DFT results

SiC (silicon carbide) (P6_3mc, hexagonal), Cu on Si's site at the Si core of the Frank partial of vacancy type, 4H polytype, b = 1/4[0001], u = ⟨11-20⟩, stacking-fault plane (0001), lowest-energy core model found, linear defect density 1 per 12.3 Å / HSE06 on r2SCAN geometries (remark: not checked against measurements) / transition level above the bulk valence band (-2/-3, in the bulk) 2.77 eV
GaAs (gallium arsenide) (F-43m, cubic), Cu on Ga's site at the As core of the Frank partial of vacancy type, (111) stacking fault bounded by a 1/3⟨111⟩ partial running along ⟨110⟩, minimum-energy core found, linear defect density 1 per 16.0 Å / r²SCAN (remark: not checked against measurements) / transition level above the bulk valence band (0/-2, at the core) 0.65 eV / transition level above the bulk valence band (+1/0, in the bulk) 0.01 eV / transition level above the bulk valence band (0/-1, in the bulk) 0.12 eV / transition level above the bulk valence band (-1/-2, in the bulk) 0.40 eV